Simulation summary

LaSc2InN (P4/mmm) was studied in HSE06 (remark: doubtful: the cell and its end members may not have kept one structure), where its energy of mixing from Sc3InN and La3InN in the Pm-3m structure equals 161.4 meV/atom.
Within HISS, La2ScInN (P4/mmm) (remark: doubtful: the cell and its end members may not have kept one structure) is found to have an energy of mixing from Sc3InN and La3InN in the Pm-3m structure of 81.07 meV/atom.